Simulation summary

formula; space group; theory; remark; K0 [GPa]
ScSiO; #166; GGA-PBEsol; -; 123
FeAu2Ag6; C2/m; MACE-MPA-0 (machine-learned potential); -; 92
WVS2Se2; #187; rVV10; -; 52
W8Co; #139; PET-OMat-S (machine-learned potential); -; 266
Y2Ag2Ga3; #12; PET-OMat-S (machine-learned potential); -; 74
L12 TiCo3; #221; r²SCAN; doubtful; 200
MgNi5Sn; P4/mmm; GGA-PBEsol; -; 147
CsMg3CdAs3; Pmm2; MACE-MPA-0 (machine-learned potential); -; 23
EuCu4P3; #123; GGA-PBEsol; -; 121
Hg3Zn5S6Se2; #156; Stillinger-Weber (force field); -; 79
KGaPbS4; #82; GGA-PBEsol; -; 16
BiSbO4; #65; CHGNet 0.3.0 (machine-learned potential); -; 131
Ca2ScAgTe4; #10; GGA-PBEsol; -; 50
CBrN; R3m; LDA; -; 16
Hg5ZnSe3Te3; #156; Stillinger-Weber (force field); -; 49
Hf3Pt4Ge4; #71; PET-OMat-S (machine-learned potential); -; 167